With HSE, we obtain for a Mg-on-Ga substitution (site 1 of 2) in Ga<sub>2</sub>Al<sub>3</sub>P<sub>3</sub>Sb<sub>2</sub> (Cm, No. 8) (1 out of 6) (remark: doubtful: it includes the strain energy of another functional's geometry) a ΔE<sub>sub</sub> of 0.23 eV.
With HSE, we obtain for a Mg-on-Sc substitution in ScRhAu<sub>2</sub> (P4/mmm, No. 123) (1 out of 8) a ΔE<sub>sub</sub> of 1.10 eV.
Calculations on Pt substituting for Ni in L12 Ni3Fe (Pm-3m) (1 in 24) with r²SCAN yield a ΔE<sub>sub</sub> of -0.29 eV.
Calculations on Pb substituting for In (next to 3 Cu, 6 In and 2 Ni) in NiCuIn3 (P3m1) (1 in 18) with BEEF-vdW (remark: doubtful: it includes the strain energy of another functional's geometry) yield a ΔE<sub>sub</sub> of 0.64 eV.
Calculations on a Pb-on-Mg substitution (next to 9 In and 3 Mg) in Mg<sub>4</sub>In<sub>3</sub> (P6<sub>3</sub>/m, No. 176) (1 out of 16) with rev-vdW-DF2 (remark: doubtful: it includes the strain energy of another functional's geometry) yield a ΔE<sub>sub</sub> of 0.38 eV.
Calculations on In substituting for Fe in edgarite (Nb3FeS6) (P6322) (1 in 4) with r²SCAN (remark: doubtful: the run may have ended in a false, metastable or unconverged electronic or spin state) yield a ΔE<sub>sub</sub> of -0.20 eV.
With PET-MAD-S 1.6 (machine-learned potential), we obtain for a W-on-Nb substitution in NbVSb<sub>4</sub> (Cm, No. 8) (1 out of 6) a ΔE<sub>sub</sub> of 1.59 eV.
Calculations on Se substituting for Sn in 2H-SnS2 (P-3m1) (1 in 9) with DFT-LDA (remark: doubtful: it includes the strain energy of another functional's geometry) yield a ΔE<sub>sub</sub> of 1.98 eV.
With r²SCAN, we obtain for a Mg-on-Nb substitution (site 2 of 2) in monoclinic NbTe<sub>2</sub> (1 out of 9) a ΔE<sub>sub</sub> of 0.93 eV.
Calculations on a P-on-Sb substitution (site 4 of 5) in Al<sub>6</sub>AsSb<sub>5</sub> (Cm, No. 8) (1 out of 30) with vdW-DF-cx (remark: doubtful: it includes the strain energy of another functional's geometry) yield a ΔE<sub>sub</sub> of -0.67 eV.
With SOGGA11, we obtain for a Mo-on-Ni substitution in NiSi<sub>2</sub> (Fm-3m, No. 225) (1 out of 16) a ΔE<sub>sub</sub> of 0.64 eV.
Calculations on a Ca-on-Ir substitution (site 1 of 2) in FeIr<sub>3</sub> (P4/mmm, No. 123) (1 out of 24) with SevenNet-0 (machine-learned potential) yield a ΔE<sub>sub</sub> of 0.78 eV.